Computed values

According to r2SCAN+rVV10, the band of the bend of CH bonded to two C and Ir (mixed with the Si-O stretch of OH bonded to Si; the 3rd highest in wavenumber of 5 such; one mode per cell) at the reacting site after the step O-H* + Ir(MeCp)(chd) → O-Ir(chd)* + MeCpH (chd = 1,3-cyclohexadiene) on (101)-oriented alpha-cristobalite SiO₂ with 4.9 Q3 Si-OH surface sites per nm² (1.6 nm² cell) (remark: not checked against measurements; the product may have lower forms) has a surface-normal component of the infrared intensity per cell of 69 km/mol.